First-principles data

Task: estimate the PBE result for orthorhombic Ni2PdPt3Fe2 (Cmmm, No. 65).
Answer: lattice constant a 7.350 Å, lattice constant b 7.721 Å and lattice constant c 3.869 Å